Computed values

Crystal  Symmetry  System  Method  Result
Al2Ti  -  (010)-oriented slab, about 12 Å thick, with Si for the outermost Al  GGA-PBE  mean distance to the nearest neighbour 2.734 Å; height between the outermost atoms 10.10 Å; distance from a replaced site to the nearest atom of the rest of the film 2.809 Å
CoAgCu2  P3m1  Fe substituting for Co, 11.1% Fe  r²SCAN+rVV10  density of states within about 0.4 eV of the Fermi level 0.451 states/eV per atom; spin polarisation near the Fermi level -36.39 %; net spin moment of the cell 18.03 μB; largest spin moment on one atom 3.163 μB